First-principles data

At the RPBE//rev-vdW-DF2 level, an adlayer of CuCp on Al-terminated θ-CuAl2(001) (1.83 nm² cell) (remark: not checked against measurements; the surface itself rearranges) shows an E_f per adsorbate at 3.8 nm⁻² (average, referenced to Cu(s), CH4(g) and H2(g)) of 6.99 eV, an E_f per adsorbate at 4.4 nm⁻² (average, referenced to Cu(s), CH4(g) and H2(g)) of 7.13 eV, an E_f per adsorbate at 4.9 nm⁻² (average, referenced to Cu(s), CH4(g) and H2(g)) of 7.39 eV and an E_f per adsorbate at 5.5 nm⁻² (average, referenced to Cu(s), CH4(g) and H2(g)) of 7.58 eV.
According to rev-vdW-DF2, an adlayer of acac on Mo(321) (1.67 nm² cell, acac: acetylacetonate) (remark: not checked against measurements; a forced packing, past saturation) has a coverage-dependent average formation energy per adsorbate, θ = 4.2 nm⁻², relative to CH4, H2O and H2 in the gas phase of 3.20 eV, a coverage-dependent average formation energy per adsorbate, θ = 4.8 nm⁻², relative to CH4, H2O and H2 in the gas phase of 3.65 eV and a coverage-dependent average formation energy per adsorbate, θ = 5.4 nm⁻², relative to CH4, H2O and H2 in the gas phase of 4.23 eV.
According to r²SCAN+rVV10//rev-vdW-DF2, an adlayer of (CH3)3CN on N-terminated ε-TaN(10-11) (1.12 nm² cell) (remark: not checked against measurements) has a coverage-dependent average formation energy per adsorbate, θ = 0.9 nm⁻², relative to CH4, NH3 and H2 in the gas phase of 0.74 eV, a coverage-dependent average formation energy per adsorbate, θ = 1.8 nm⁻², relative to CH4, NH3 and H2 in the gas phase of 0.80 eV, a coverage-dependent average formation energy per adsorbate, θ = 2.7 nm⁻², relative to CH4, NH3 and H2 in the gas phase of 0.91 eV and a coverage-dependent average formation energy per adsorbate, θ = 3.6 nm⁻², relative to CH4, NH3 and H2 in the gas phase of 0.99 eV.
According to rev-vdW-DF2, N(CH3)2-covered Al/Ni-terminated NiAl(110) (0.94 nm² cell) (remark: not checked against measurements) has a coverage-dependent average formation energy per adsorbate, θ = 1.1 nm⁻², relative to CH4, NH3 and H2 in the gas phase of 1.47 eV, a coverage-dependent average formation energy per adsorbate, θ = 2.1 nm⁻², relative to CH4, NH3 and H2 in the gas phase of 1.51 eV, a coverage-dependent average formation energy per adsorbate, θ = 3.2 nm⁻², relative to CH4, NH3 and H2 in the gas phase of 1.53 eV, a coverage-dependent average formation energy per adsorbate, θ = 4.3 nm⁻², relative to CH4, NH3 and H2 in the gas phase of 1.57 eV and a coverage-dependent average formation energy per adsorbate, θ = 5.3 nm⁻², relative to CH4, NH3 and H2 in the gas phase of 1.73 eV.
At the RPBE//rev-vdW-DF2 level, an adlayer of atomic O on N/Ti-terminated TiN(100) (1.07 nm² cell) (remark: not checked against measurements) shows a mean energy of formation per adsorbate from O2(g) at 0.9 per nm² of -2.93 eV, a mean energy of formation per adsorbate from O2(g) at 3.7 per nm² of -2.66 eV and a mean energy of formation per adsorbate from O2(g) at 5.6 per nm² of -2.41 eV.
At the r²SCAN+rVV10//rev-vdW-DF2 level, N(CH3)2-covered Ni/Si-terminated NiSi(111) (1.16 nm² cell) (remark: not checked against measurements; the surface itself rearranges; a forced packing, past saturation) shows a coverage-dependent average formation energy per adsorbate, θ = 6.0 nm⁻², relative to CH4, NH3 and H2 in the gas phase of 1.71 eV and a coverage-dependent average formation energy per adsorbate, θ = 6.9 nm⁻², relative to CH4, NH3 and H2 in the gas phase of 2.18 eV.
According to r²SCAN+rVV10//rev-vdW-DF2, NH2 on Si-terminated t-MoSi2(112) (1.24 nm² cell) (remark: not checked against measurements; the surface itself rearranges; at best metastable in rev-vdW-DF2) has an integral formation energy per adsorbate at 16.9 nm⁻², NH3(g)/H2(g) references of -0.15 eV and an integral formation energy per adsorbate at 17.7 nm⁻², NH3(g)/H2(g) references of -0.04 eV.
At the r²SCAN+rVV10//rev-vdW-DF2 level, CH3O/Ir(211) (1.09 nm² cell) (remark: the surface itself rearranges) shows a coverage-dependent average formation energy per adsorbate, θ = 12.8 nm⁻², relative to CH4, H2O and H2 in the gas phase of 1.62 eV.
According to r²SCAN+rVV10//rev-vdW-DF2, C2H5-covered Al/Co-terminated CoAl(110) (0.91 nm² cell) (remark: not checked against measurements; the slab's lower magnetic state isn't used) has an integral formation energy per adsorbate at 1.1 nm⁻², CH4(g)/H2(g) references of 0.90 eV, an integral formation energy per adsorbate at 2.2 nm⁻², CH4(g)/H2(g) references of 0.90 eV, an integral formation energy per adsorbate at 3.3 nm⁻², CH4(g)/H2(g) references of 0.94 eV, an integral formation energy per adsorbate at 4.4 nm⁻², CH4(g)/H2(g) references of 0.95 eV, an integral formation energy per adsorbate at 5.5 nm⁻², CH4(g)/H2(g) references of 1.14 eV and an integral formation energy per adsorbate at 6.6 nm⁻², CH4(g)/H2(g) references of 1.26 eV.
According to r²SCAN+rVV10//rev-vdW-DF2, CH3O adlayer on the Al-terminated Al3Ta (110) facet (1.4 nm² cell) (remark: not checked against measurements; the surface itself rearranges; may be far too high, as forms that rebuild the surface were set aside) has a coverage-dependent average formation energy per adsorbate, θ = 11.5 nm⁻², relative to CH4, H2O and H2 in the gas phase of 0.02 eV and a coverage-dependent average formation energy per adsorbate, θ = 12.9 nm⁻², relative to CH4, H2O and H2 in the gas phase of 0.17 eV.
At the r²SCAN+rVV10//rev-vdW-DF2 level, NH2 adlayer on the Al-terminated Al3Ti (110) facet (1.4 nm² cell) (remark: not checked against measurements; the surface itself rearranges; may be far too high, as forms that rebuild the surface were set aside) shows an integral formation energy per adsorbate at 12.9 nm⁻², NH3(g)/H2(g) references of -0.73 eV and an integral formation energy per adsorbate at 15.0 nm⁻², NH3(g)/H2(g) references of -0.42 eV.
According to rev-vdW-DF2, an adlayer of MeCp on Rh(211) (1.07 nm² cell) (remark: not checked against measurements; a forced packing, past saturation) has an integral formation energy per adsorbate at 3.7 nm⁻², CH4(g)/H2(g) references of 5.01 eV, an integral formation energy per adsorbate at 4.7 nm⁻², CH4(g)/H2(g) references of 5.65 eV and an integral formation energy per adsorbate at 5.6 nm⁻², CH4(g)/H2(g) references of 6.06 eV.
At the RPBE//rev-vdW-DF2 level, an adlayer of atomic B on Cu(111) (0.9 nm² cell) (remark: lies above a mixture of thinner and denser layers in rev-vdW-DF2) shows an integral formation energy per adsorbate at 4.4 nm⁻², BH3(g)/H2(g) references of -0.04 eV, an integral formation energy per adsorbate at 6.7 nm⁻², BH3(g)/H2(g) references of -0.31 eV, an integral formation energy per adsorbate at 8.9 nm⁻², BH3(g)/H2(g) references of -0.37 eV, an integral formation energy per adsorbate at 11.1 nm⁻², BH3(g)/H2(g) references of -0.45 eV, an integral formation energy per adsorbate at 13.3 nm⁻², BH3(g)/H2(g) references of -0.55 eV and an integral formation energy per adsorbate at 15.5 nm⁻², BH3(g)/H2(g) references of -0.50 eV.
According to RPBE//rev-vdW-DF2, Si-terminated C54-TiSi2(111) with an adlayer of CH3C (1.36 nm² cell) (remark: not checked against measurements; the surface itself rearranges; at best metastable in rev-vdW-DF2) has an integral formation energy per adsorbate at 10.3 nm⁻², CH4(g)/H2(g) references of 3.26 eV.
At the optB88-vdW//rev-vdW-DF2 level, an adsorbed layer of hydrogen atoms on ScSi(010) (Sc/Si-terminated, unit cell with c < a < b) (1.16 nm² cell) (remark: not checked against measurements; the surface itself rearranges; the program warned about an electronic state) shows a mean energy of formation per adsorbate from H2(g) at 23.2 per nm² of 0.08 eV.
At the optB88-vdW//rev-vdW-DF2 level, CN/Ru(0001) (1.02 nm² cell) shows a coverage-dependent average formation energy per adsorbate, θ = 1.0 nm⁻², relative to CH4, NH3 and H2 in the gas phase of 1.68 eV, a coverage-dependent average formation energy per adsorbate, θ = 2.0 nm⁻², relative to CH4, NH3 and H2 in the gas phase of 1.69 eV, a coverage-dependent average formation energy per adsorbate, θ = 3.9 nm⁻², relative to CH4, NH3 and H2 in the gas phase of 1.73 eV, a coverage-dependent average formation energy per adsorbate, θ = 4.9 nm⁻², relative to CH4, NH3 and H2 in the gas phase of 1.82 eV, a coverage-dependent average formation energy per adsorbate, θ = 6.9 nm⁻², relative to CH4, NH3 and H2 in the gas phase of 1.98 eV and a coverage-dependent average formation energy per adsorbate, θ = 7.9 nm⁻², relative to CH4, NH3 and H2 in the gas phase of 2.06 eV.